Computed values

* (0001)-oriented InZr3N2 surface [P63/mmc], slab: large: RPBE adsorption energy of H by RPBE -1.31 eV
* KInTe2 [I4/mcm]: r2SCAN+rVV10 Young's modulus 34 GPa